Simulation summary

[r²SCAN] Ba₂CaIn₃Pd₄ (P4̄m2, tetragonal): ħω_p = 3.67 eV, Fermi-surface rms average of vF = 4.63 ×10⁵ m/s, ρ0 × λ = 18.1 ×10⁻¹⁶ Ω m², lowest Drude plasma frequency = 3.33 eV, largest principal value of ωp = 3.83 eV, best-axis ρλ = 16.7 ×10⁻¹⁶ Ω m²
[r²SCAN] Ba₃Pt₂Zn₉ (Immm, orthorhombic): ħω_p = 3.96 eV, Fermi-surface rms average of vF = 5.25 ×10⁵ m/s, ρ0 × λ = 18.0 ×10⁻¹⁶ Ω m², lowest Drude plasma frequency = 2.83 eV, largest principal value of ωp = 4.70 eV, best-axis ρλ = 14.5 ×10⁻¹⁶ Ω m²
[r²SCAN] Bi₇C₁₂Fe₈La₂₁ (Fm3̄m, cubic): ħω_p = 0.76 eV, Fermi-surface rms average of vF = 1.08 ×10⁵ m/s, ρ0 × λ = 99.3 ×10⁻¹⁶ Ω m²
[r²SCAN] IrMnNi₄ (Cmmm, orthorhombic): ħω_p = 4.54 eV, Fermi-surface rms average of vF = 3.50 ×10⁵ m/s, ρ0 × λ = 10.0 ×10⁻¹⁶ Ω m², lowest Drude plasma frequency = 4.02 eV, largest principal value of ωp = 5.12 eV, best-axis ρλ = 8.14 ×10⁻¹⁶ Ω m²
[r²SCAN] Al₄Ir₅Ti (P4/mmm, tetragonal): ħω_p = 4.64 eV, Fermi-surface rms average of vF = 7.29 ×10⁵ m/s, ρ0 × λ = 19.1 ×10⁻¹⁶ Ω m², lowest Drude plasma frequency = 4.33 eV, largest principal value of ωp = 4.79 eV, best-axis ρλ = 18.4 ×10⁻¹⁶ Ω m²
[r²SCAN] HfZr3Pt2 (P4mm): ħω_p = 4.95 eV, Fermi-surface rms average of vF = 6.27 ×10⁵ m/s, ρ0 × λ = 12.9 ×10⁻¹⁶ Ω m², lowest Drude plasma frequency = 4.42 eV, largest principal value of ωp = 5.20 eV, best-axis ρλ = 11.8 ×10⁻¹⁶ Ω m²
[r²SCAN] MnRh4 (I4/m): ħω_p = 3.83 eV, Fermi-surface rms average of vF = 2.58 ×10⁵ m/s, ρ0 × λ = 9.51 ×10⁻¹⁶ Ω m², lowest Drude plasma frequency = 3.67 eV, largest principal value of ωp = 4.13 eV, best-axis ρλ = 7.81 ×10⁻¹⁶ Ω m²
[r2SCAN+rVV10] As₃AuTe₄ (I4/mmm, tetragonal): ħω_p = 8.64 eV, Fermi-surface rms average of vF = 12.6 ×10⁵ m/s, ρ0 × λ = 8.89 ×10⁻¹⁶ Ω m², lowest Drude plasma frequency = 6.67 eV, largest principal value of ωp = 9.47 eV, best-axis ρλ = 7.69 ×10⁻¹⁶ Ω m²
[r²SCAN] GaLa₂Rh₂ (Cmce, orthorhombic): ħω_p = 3.15 eV, Fermi-surface rms average of vF = 3.12 ×10⁵ m/s, ρ0 × λ = 16.6 ×10⁻¹⁶ Ω m², lowest Drude plasma frequency = 2.75 eV, largest principal value of ωp = 3.54 eV, best-axis ρλ = 13.6 ×10⁻¹⁶ Ω m²
[r²SCAN] Cu₂La₃Si₄Zn₂ (Immm, orthorhombic): ħω_p = 2.78 eV, Fermi-surface rms average of vF = 3.90 ×10⁵ m/s, ρ0 × λ = 28.2 ×10⁻¹⁶ Ω m², lowest Drude plasma frequency = 2.27 eV, largest principal value of ωp = 3.18 eV, best-axis ρλ = 24.0 ×10⁻¹⁶ Ω m²
[r²SCAN] SbSn₂Ti₆ (P6̄2m, hexagonal): ħω_p = 1.97 eV, Fermi-surface rms average of vF = 2.48 ×10⁵ m/s, ρ0 × λ = 33.4 ×10⁻¹⁶ Ω m², lowest Drude plasma frequency = 1.26 eV, largest principal value of ωp = 2.91 eV, best-axis ρλ = 15.5 ×10⁻¹⁶ Ω m²
[r²SCAN] As₂Ni₂Y (I4/mmm, tetragonal): ħω_p = 4.25 eV, Fermi-surface rms average of vF = 5.70 ×10⁵ m/s, ρ0 × λ = 15.9 ×10⁻¹⁶ Ω m², lowest Drude plasma frequency = 4.06 eV, largest principal value of ωp = 4.61 eV, best-axis ρλ = 12.9 ×10⁻¹⁶ Ω m²
[r²SCAN] Cs₂F₁₂MgZn₃ (R3̄m, rhombohedral): ħω_p = 1.25 eV, Fermi-surface rms average of vF = 1.82 ×10⁵ m/s, ρ0 × λ = 62.1 ×10⁻¹⁶ Ω m², lowest Drude plasma frequency = 0.83 eV, largest principal value of ωp = 1.42 eV, best-axis ρλ = 50.0 ×10⁻¹⁶ Ω m²
[r²SCAN] Ag₆Mg₅Ni (Immm, orthorhombic): ħω_p = 6.29 eV, Fermi-surface rms average of vF = 8.19 ×10⁵ m/s, ρ0 × λ = 10.9 ×10⁻¹⁶ Ω m², lowest Drude plasma frequency = 5.94 eV, largest principal value of ωp = 6.71 eV, best-axis ρλ = 9.74 ×10⁻¹⁶ Ω m²
[r²SCAN] AuNi₄Pu (F4̄3m, cubic): ħω_p = 2.42 eV, Fermi-surface rms average of vF = 2.49 ×10⁵ m/s, ρ0 × λ = 23.9 ×10⁻¹⁶ Ω m², charge-current spin polarization Pj = -3 %
[r²SCAN] Ni₃Pd₃Pt (R3̄, rhombohedral): ħω_p = 4.38 eV, Fermi-surface rms average of vF = 3.18 ×10⁵ m/s, ρ0 × λ = 11.6 ×10⁻¹⁶ Ω m², lowest Drude plasma frequency = 4.22 eV, largest principal value of ωp = 4.70 eV, best-axis ρλ = 10.4 ×10⁻¹⁶ Ω m²